| Compound | Space group | System | Theory | Remark | Calculated electronic band gap [eV] | observed |
|---|---|---|---|---|---|---|
| cubic LaAlO3 | No. 221 | - | GW (G0W0 from PBE) | - | 4.57 | LaAlO3 (perovskite): band gap = 5.6 eV (d-state bandgap) |
| MoFe6Co | No. 187 | - | PBE | - | 0.00 | - |
| BePtS3 | No. 63 | at 4 GPa | r2SCAN+rVV10 | - | 0.00 | - |
| VSi5C6 | No. 115 | at 2.5 GPa | GFN1-xTB (tight binding) | - | 0.00 | - |
| Hf3Nb3CN5 | No. 10 | - | PBEsol | - | 0.00 | - |
| AlCl3 | No. 12 | at 2 GPa | GW (G0W0 from PBE) | - | 7.58 | - |
| TaNbS4 | P-3m1 | - | optB88-vdW | - | 0.00 | - |
| RuIr | No. 187 | -1% equibiaxial strain in (0001) | RPBE | - | 0.00 | - |
| GeSi9 | R3m | -1.5% biaxial strain in the (0001) plane | LDA | - | 0.27 | - |
| SrAl2HfO6 | Imm2 | - | PBE+U | - | 4.03 | - |
| In2PAs | P-4m2 | -1% uniaxial strain along [001] | GW (G0W0 from PBE) | - | 0.57 | - |
| SnAl2GeO6 | No. 146 | -1.2% equibiaxial strain in (0001) | GLLB-SC | - | 2.55 | - |
| MgAg2In | Fm-3m | - | WC | - | 0.00 | - |
| Sc2MgCdAl2O8 | Pm | on the lattice of Sc2MgCdGa2O8 | HSE03 | - | 4.11 | - |
| CsCeO2 | No. 123 | -1% [001] uniaxial strain | PBE | - | 0.00 | - |
| bct In | - | at 1 GPa | r2SCAN | - | 0.00 | In (I4/mmm) at ambient pressure: band gap = 0 eV (a metal, no gap) |
| CdMnSSe | No. 156 | ↑↓↑↓ spin stacking of (10-11) planes | HSE06 | - | 2.24 | - |
| YCuOTe | No. 25 | - | PBEsol | - | 0.00 | - |
| NaCrSe2 | No. 12 | at 1 GPa | mBJ | not the ground state | 1.73 | - |
| Pb2Si3C2Ge3 | No. 160 | constrained to the Sn2Si3C2Ge3 lattice | PBE | - | 0.00 | - |
| Sb2SeTe2 | - | free-standing 2D crystal | r2SCAN | - | 0.97 | - |
| BAlP2 | R3m | - | HSE06@PBE | - | 1.18 | - |
| GeSiO4 | No. 65 | applied [010]–[100] shear of +1.5% | rSCAN | - | 3.37 | - |
| TaVN2 | P-6 | at 4.5 GPa | PBE | - | 0.00 | - |